{"formula": "Si(110), with one H on each top Si atom, then modified (added HF: 2.4 per nm²)", "case": "recoil ejection of SiF3 from the surface, kick along the outward normal to the group SiF3 as a whole, which has 1 Si-Si bond to the surface and whose Si lies 0.95 Å below the highest atom, 1.25 nm² cell at 0 K", "xc": "RPBE on r²SCAN geometries", "remark": "the same calculation in r2SCAN missed its lab check on differences between elements' cohesive energies", "unrelaxed removal energy of neutral SiF₃ (all atoms fixed) [eV]": 2.68}
{"formula": "OH-covered amorphous HfO₂ (6.7 nm⁻²) whose OH was then replaced by Cl at 1.7 nm⁻²", "case": "recoil ejection of Hf from the surface, outward normal recoil of Hf (6 Hf-O, 1 Hf-Cl surface bonds, depth 3.57 Å below the top atom), cell area 1.19 nm², 0 K", "xc": "RPBE on r²SCAN geometries", "remark": "not checked against measurements; a learned potential made the glass", "unrelaxed removal energy of neutral Hf (all atoms fixed) [eV]": 22.27}